## Ca/Si co-substituted wurtzite Al0.67Sc0.33N with cation-site fractions of 4.17% Ca and 4.17% Si, cell and ions relaxed to zero stress, single Al28Sc16Si2Ca2N48 SQS cell
r2SCAN results
remark: the same calculation in r2SCAN+rVV10 missed its lab check
electromechanical coupling factor kt²: 18.0 %

## wurtzite Al0.67Sc0.33N with Ca on 6.25% of the cation sites and compensating vacancies on 2.08% of the N sites, stress-free, one quasi-random Al29Sc16Ca3N47 cell
HSE06 results
remark: the same calculation in r2SCAN+rVV10 missed its lab check
electromechanical coupling factor kt²: 20.9 %

## wurtzite GaN with Sc on 25% of the cation sites, (0001) film at -1% biaxial strain, one quasi-random Ga36Sc12N48 cell
LDA results
remark: not checked against measurements
electromechanical coupling factor kt²: 4.9 %

## wz-Al0.75Sc0.25N with O impurities on 6.25% of anion lattice sites, compensated by vacancies on 2.08% of cation lattice sites, (0001) film, -1% biaxial strain, one Al35Sc12N45O3 SQS
PBEsol results
remark: the same calculation in r2SCAN+rVV10 missed its lab check
electromechanical coupling factor kt²: 11.9 %

## magnesium-doped wurtzite ZnO (41.7% of cation sites), cell and ions relaxed to zero stress, single Zn28Mg20O48 SQS cell
r2SCAN results
remark: not checked against measurements
electromechanical coupling factor kt²: 13.2 %

## Ca/Ti co-substituted wurtzite AlN with cation-site fractions of 8.33% Ca and 8.33% Ti, cell and ions relaxed to zero stress, single Al40Ca4Ti4N48 SQS cell
r2SCAN results
remark: the same calculation in r2SCAN+rVV10 missed its lab check
electromechanical coupling factor kt²: 8.1 %

## Ca/Ti co-substituted wurtzite AlN with cation-site fractions of 8.33% Ca and 8.33% Ti, (0001) film, -1% biaxial strain, one Al40Ca4Ti4N48 SQS
LDA results
remark: the same calculation in r2SCAN+rVV10 missed its lab check
electromechanical coupling factor kt²: 7.6 %

## wurtzite Al0.67Sc0.33N with Ti on 12.5% of the cation sites and compensating vacancies on 4.17% of the cation sites, stress-free, one quasi-random Al24Sc16Ti6N48 cell
HSE06 results
remark: the same calculation in r2SCAN+rVV10 missed its lab check
electromechanical coupling factor kt²: 33.7 %

## Ga/Gd co-substituted wurtzite AlN with cation-site fractions of 16.7% Ga and 16.7% Gd, cell and ions relaxed to zero stress, single Al32Ga8Gd8N48 SQS cell
r2SCAN+rVV10 results
remark: this method missed its lab check
electromechanical coupling factor kt²: 6.7 %

## Zn/Zr co-substituted wurtzite AlN with cation-site fractions of 4.17% Zn and 4.17% Zr, cell and ions relaxed to zero stress, single Al44Zn2Zr2N48 SQS cell
HSE06 results
remark: the same calculation in r2SCAN+rVV10 missed its lab check
electromechanical coupling factor kt²: 8.4 %

## Mg/Ge co-substituted wurtzite AlN with cation-site fractions of 25% Mg and 25% Ge, cell and ions relaxed to zero stress, single Al24Mg12Ge12N48 SQS cell
HSE06 results
remark: the same calculation in r2SCAN+rVV10 missed its lab check
electromechanical coupling factor kt²: 5.6 %

## wurtzite AlN with Zn on 16.7% of the cation sites and Si on 16.7% of the cation sites, (0001) film at 0% biaxial strain, one quasi-random Al32Zn8Si8N48 cell
r2SCAN results
remark: the same calculation in r2SCAN+rVV10 missed its lab check
electromechanical coupling factor kt²: 3.8 %

## yttrium-doped wurtzite GaN (8.33% of cation sites), (0001) film, -2% biaxial strain, one Ga44Y4N48 SQS
LDA results
remark: not checked against measurements
electromechanical coupling factor kt²: 1.7 %

## indium-doped wurtzite GaN (8.33% of cation sites), cell and ions relaxed to zero stress, single Ga44In4N48 SQS cell
PBEsol results
remark: not checked against measurements
electromechanical coupling factor kt²: 1.7 %

## lanthanum-doped wurtzite Al0.67Sc0.33N (4.17% of cation sites), cell and ions relaxed to zero stress, single Al30Sc16La2N48 SQS cell
HSE06 results
remark: the same calculation in r2SCAN+rVV10 missed its lab check
electromechanical coupling factor kt²: 19.3 %

## indium-doped wurtzite GaN (8.33% of cation sites), (0001) film, -1% biaxial strain, one Ga44In4N48 SQS
r2SCAN results
remark: not checked against measurements
electromechanical coupling factor kt²: 1.2 %

## wurtzite Al0.75Sc0.25N with Si on 6.25% of the cation sites and compensating vacancies on 2.08% of the cation sites, (0001) film at -3% biaxial strain, one quasi-random Al32Sc12Si3N48 cell
LDA results
remark: the same calculation in r2SCAN+rVV10 missed its lab check
electromechanical coupling factor kt²: 7.4 %

## gadolinium-doped wurtzite AlN (16.7% of cation sites), cell and ions relaxed to zero stress, single Al40Gd8N48 SQS cell
r2SCAN results
remark: the same calculation in r2SCAN+rVV10 missed its lab check
electromechanical coupling factor kt²: 7.1 %

## Ca/Nb co-substituted wurtzite GaN with cation-site fractions of 16.7% Ca and 8.33% Nb, cell and ions relaxed to zero stress, single Ga36Ca8Nb4N48 SQS cell
LDA results
remark: not checked against measurements
electromechanical coupling factor kt²: 4.6 %

## boron-doped wurtzite GaN (8.33% of cation sites), (0001) film, +2% biaxial strain, one Ga44B4N48 SQS
PBEsol results
remark: not checked against measurements
electromechanical coupling factor kt²: 2.2 %

## wurtzite GaN with Ca on 8.33% of the cation sites and Ti on 8.33% of the cation sites, stress-free, one quasi-random Ga40Ca4Ti4N48 cell
r2SCAN+rVV10 results
remark: not checked against measurements
electromechanical coupling factor kt²: 3.6 %

## Zn/Sn co-substituted wurtzite AlN with cation-site fractions of 12.5% Zn and 12.5% Sn, cell and ions relaxed to zero stress, single Al36Zn6Sn6N48 SQS cell
LDA results
remark: the same calculation in r2SCAN+rVV10 missed its lab check
electromechanical coupling factor kt²: 6.9 %

## Zn/Hf co-substituted wurtzite AlN with cation-site fractions of 8.33% Zn and 8.33% Hf, (0001) film, 0% biaxial strain, one Al40Zn4Hf4N48 SQS
r2SCAN results
remark: the same calculation in r2SCAN+rVV10 missed its lab check
electromechanical coupling factor kt²: 8.1 %

## wurtzite Al0.67Sc0.33N with Y on 4.17% of the cation sites, stress-free, one quasi-random Al30Sc16Y2N48 cell
PBEsol results
remark: the same calculation in r2SCAN+rVV10 missed its lab check
electromechanical coupling factor kt²: 26.2 %

## Mg/Ge co-substituted wurtzite GaN with cation-site fractions of 4.17% Mg and 4.17% Ge, cell and ions relaxed to zero stress, single Ga44Mg2Ge2N48 SQS cell
r2SCAN+rVV10 results
remark: not checked against measurements
electromechanical coupling factor kt²: 1.8 %

## Zr-doped wurtzite Al0.75Sc0.25N with Zr on 12.5% of cation sites and charge-compensating vacancies on 4.17% of cation sites, cell and ions relaxed to zero stress, single Al28Sc12Zr6N48 SQS cell
r2SCAN results
remark: the same calculation in r2SCAN+rVV10 missed its lab check
electromechanical coupling factor kt²: 21.3 %

## magnesium-doped wurtzite BeO (16.7% of cation sites), cell and ions relaxed to zero stress, single Be40Mg8O48 SQS cell
PBEsol results
remark: not checked against measurements
electromechanical coupling factor kt²: 4.0 %

## Be/Ge co-substituted wurtzite AlN with cation-site fractions of 25% Be and 25% Ge, cell and ions relaxed to zero stress, single Al24Be12Ge12N48 SQS cell
r2SCAN+rVV10 results
remark: this method missed its lab check
electromechanical coupling factor kt²: 2.4 %

## wurtzite GaN with Zn on 16.7% of the cation sites and Hf on 16.7% of the cation sites, (0001) film at 0% biaxial strain, one quasi-random Ga32Zn8Hf8N48 cell
LDA results
remark: not checked against measurements
electromechanical coupling factor kt²: 8.2 %

## beryllium-doped wurtzite ZnO (8.33% of cation sites), (0001) film, +1% biaxial strain, one Zn44Be4O48 SQS
r2SCAN results
remark: not checked against measurements
electromechanical coupling factor kt²: 9.1 %

## wurtzite GaN with In on 16.7% of the cation sites, (0001) film at -2% biaxial strain, one quasi-random Ga40In8N48 cell
r2SCAN results
remark: not checked against measurements
electromechanical coupling factor kt²: 0.9 %

## Li/Hf co-substituted wurtzite AlN with cation-site fractions of 8.33% Li and 16.7% Hf, cell and ions relaxed to zero stress, single Al36Hf8Li4N48 SQS cell
HSE06 results
remark: the same calculation in r2SCAN+rVV10 missed its lab check
electromechanical coupling factor kt²: 19.7 %